At the ωB97X-D3(BJ) level, the transition state of the gas-phase silylation Cu(hfac)(cod) + SiH4 → Cu(SiH3)(cod) + Hhfac (singlet path; Hhfac: hexafluoroacetylacetone (enol), cod: 1,5-cyclooctadiene, hfac: hexafluoroacetylacetonate) shows a distance between the H and O atoms of the bond being made of 1.21 Å and a Mayer bond index for the forming H-O bond of 0.39.

At the ωB97X-D3(BJ) level, the gas-phase reaction of RhCl3 with CH3C(O)OH to form Rh(CH3C(O)O)Cl2 by proton transfer and HCl elimination shows a bond distance d(H–O) (reactant 2, reacting bond) of 0.97 Å and a Mayer bond index for the H-O bond that reacts in the second reactant of 0.95.